DFT results

a near-interface Ge dangling bond with three Ge back-bonds at GeO2/Ge(001) (0.9 Å into the Ge from interface 1, total charge 0, reaction: Ge-H + HCl → Ge-Cl + H2) was studied in HSE06 (remark: one path at one site in one model; not checked against measurements), where its E_rel of the initial state (ref. charge-neutral passivated site alone and free HCl) equals 0.50 eV, its energy of the activated complex (ref. charge-neutral passivated site alone and free HCl) equals 2.22 eV, its final-state energy relative to the isolated neutral passivated site and gas-phase HCl equals 1.07 eV and its total-energy change from separated reactants to separated products equals 0.31 eV. Within HISS, a Si dangling bond (backed by three C) near the interface of nitrided SiO2 on the polar faces of 4H-SiC (0.7 Å into the 4H-SiC from interface 1, the Si face, (0001), of 4H-SiC against nitrided SiO2, total charge 0, reaction: Si-H + HCl → Si-Cl + H2) (remark: one path at one site in one model; not checked against measurements) is found to have an E_rel of the initial state (ref. charge-neutral passivated site alone and free HCl) of 1.50 eV, an energy of the activated complex (ref. charge-neutral passivated site alone and free HCl) of 2.87 eV and a total-energy change from separated reactants to separated products of -0.34 eV.